First-principles data

Task: estimate the DFT (PBEsol) result for triclinic TeSe3O in P1, #1 (at 4 GPa).
Answer: longest O–X distance (X = first-shell neighbor) 2.065 Å and ΔV/V0 -12.43 %

Q: What does HSE06+D3 give for C7H8O2Te in P-1 (+1.5% uniaxial strain along [010])?
A: The longest O–X distance (X = first-shell neighbor) is 1.423 Å and the mean transverse strain ε_trans is -0.300 %.

Task: estimate the HSE06 hybrid DFT result for orthorhombic barium calcium oxide BaCa3O4 in Cmmm, #65 (at 1.5 GPa).
Answer: longest O–X distance (X = first-shell neighbor) 2.601 Å and ΔV/V0 -1.451 %

Task: estimate the HSE06 hybrid DFT result for monoclinic SiO2 in Cc, #9 (biaxial ε∥ = +0.75%, (001) plane).
Answer: longest O–X distance (X = first-shell neighbor) 1.610 Å

Task: estimate the HSE06 hybrid DFT result for orthorhombic Ba2HfOS3 in Immm, #71 (biaxial ε∥ = +0.5%, (001) plane).
Answer: longest O–X distance (X = first-shell neighbor) 2.068 Å and strain component in the direction normal to (001) -0.272 %

Task: estimate the HSE06 hybrid DFT result for orthorhombic K2TlPO4 in Imm2, #44 (biaxial ε∥ = +1.5%, (001) plane).
Answer: longest O–X distance (X = first-shell neighbor) 1.555 Å and strain component in the direction normal to (001) -0.876 %

Task: estimate the HSE06+D3 result for triclinic C7H3ClN2O2 in P-1, #2.
Answer: longest O–X distance (X = first-shell neighbor) 1.221 Å

Task: estimate the DFT (PBEsol) result for orthorhombic hafnium zirconium titanium oxide HfZr2TiO8 in C222, #21 (biaxial ε∥ = -3%, (010) plane).
Answer: longest O–X distance (X = first-shell neighbor) 2.203 Å and strain component in the direction normal to (010) 4.347 %

Task: estimate the HSE06 hybrid DFT result for triclinic CaGe2O5 (biaxial ε∥ = -1.5%, (001) plane).
Answer: longest O–X distance (X = first-shell neighbor) 1.949 Å and strain component in the direction normal to (001) 0.945 %

Task: estimate the r2SCAN meta-GGA result for H-type La2Si2O7 (ε_[010] = +0.8%, uniaxial).
Answer: longest O–X distance (X = first-shell neighbor) 1.670 Å and mean transverse strain ε_trans -0.117 %

Task: estimate the r2SCAN meta-GGA result for orthorhombic lanthanum copper oxide La2CuO4 in Cmce, #64.
Answer: longest O–X distance (X = first-shell neighbor) 2.736 Å

Task: estimate the r2SCAN meta-GGA result for SrCu2O3 in Cmmm.
Answer: longest O–X distance (X = first-shell neighbor) 1.967 Å

Q: What does r2SCAN meta-GGA give for Bi3NbO7 in C2221 (+0.8% biaxial strain in the (010) plane)?
A: The longest O–X distance (X = first-shell neighbor) is 2.468 Å and the strain component in the direction normal to (010) is -0.698 %.

Q: What does r2SCAN meta-GGA give for orthorhombic MnSeO4 in Cmcm, #63?
A: The longest O–X distance (X = first-shell neighbor) is 1.680 Å.

Task: estimate the r2SCAN meta-GGA result for foordite SnNb2O6 (ε_[100] = -2.4%, uniaxial).
Answer: longest O–X distance (X = first-shell neighbor) 2.221 Å and mean transverse strain ε_trans 0.612 %

Q: What does HSE06+D3 give for Nb2O5 in P-1 (at 16 GPa)?
A: The longest O–X distance (X = first-shell neighbor) is 2.181 Å and the ΔV/V0 is -22.83 %.

Q: What does r2SCAN meta-GGA give for CoVO4 in Cmmm (-1% biaxial strain in the (100) plane)?
A: The longest O–X distance (X = first-shell neighbor) is 1.869 Å and the strain component in the direction normal to (100) is 0.396 %.

Task: estimate the DFT (PBEsol) result for low-temperature orthorhombic La2NiO4 (at 2.5 GPa).
Answer: longest O–X distance (X = first-shell neighbor) 2.332 Å and ΔV/V0 -1.732 %

Q: What does r2SCAN meta-GGA give for orthorhombic barium zirconium titanium oxide Ba3ZrTi2O9 in Pmm2, #25 (biaxial ε∥ = +2%, (010) plane)?
A: The longest O–X distance (X = first-shell neighbor) is 2.151 Å and the strain component in the direction normal to (010) is -1.244 %.

Q: What does r2SCAN+rVV10 give for orthorhombic MoO3?
A: The longest O–X distance (X = first-shell neighbor) is 1.942 Å.

Task: estimate the HSE06 hybrid DFT result for orthorhombic Ca3SiO in Pnma, #62 (biaxial ε∥ = +0.5%, (010) plane).
Answer: longest O–X distance (X = first-shell neighbor) 2.378 Å and strain component in the direction normal to (010) -0.193 %

Task: estimate the HSE06+D3 result for monoclinic C2H12N12O4 in C2/c, #15 (at 1 GPa).
Answer: longest O–X distance (X = first-shell neighbor) 1.003 Å and ΔV/V0 -3.515 %

Task: estimate the HSE06+D3 result for CO2-III in Cmce (at 2 GPa).
Answer: longest O–X distance (X = first-shell neighbor) 1.161 Å

Q: What does r2SCAN+D3(BJ) give for orthorhombic C4H10N2O4 in Pccn, #56 (biaxial ε∥ = +1%, (010) plane)?
A: The longest O–X distance (X = first-shell neighbor) is 1.266 Å and the strain component in the direction normal to (010) is -0.789 %.

Q: What does HSE06 hybrid DFT give for orthorhombic AlAsO4 in C2221, #20 (biaxial ε∥ = -1%, (001) plane)?
A: The longest O–X distance (X = first-shell neighbor) is 1.745 Å.

Task: estimate the r2SCAN meta-GGA result for orthorhombic barium palladium oxide Ba2Pd3O5 in Cmmm, #65.
Answer: longest O–X distance (X = first-shell neighbor) 2.050 Å

Q: What does HSE06 hybrid DFT give for monoclinic yttrium scandium oxide YScO4 in Cm, #8 (biaxial ε∥ = -0.5%, (001) plane)?
A: The longest O–X distance (X = first-shell neighbor) is 2.289 Å and the strain component in the direction normal to (001) is 0.500 %.

Q: What does HSE06 hybrid DFT give for Li2O in Pnma (at 12 GPa)?
A: The longest O–X distance (X = first-shell neighbor) is 2.022 Å and the ΔV/V0 is -10.62 %.

Task: estimate the HSE06 hybrid DFT result for orthorhombic scandium oxide Sc2O3 in Pbca, #61 (biaxial ε∥ = +3.6%, (100) plane).
Answer: longest O–X distance (X = first-shell neighbor) 2.306 Å and strain component in the direction normal to (100) -2.697 %

Q: What does r2SCAN meta-GGA give for tialite (Al2TiO5) (ε_[001] = +1%, uniaxial)?
A: The longest O–X distance (X = first-shell neighbor) is 2.158 Å and the mean transverse strain ε_trans is -0.243 %.

Task: estimate the r2SCAN meta-GGA result for orthorhombic HfSi2O6 in C222, #21.
Answer: longest O–X distance (X = first-shell neighbor) 1.617 Å

Q: What does rVV10 give for monoclinic C6H5ClN2O2 in Pc, #7 (at 1 GPa)?
A: The longest O–X distance (X = first-shell neighbor) is 1.275 Å and the ΔV/V0 is -5.804 %.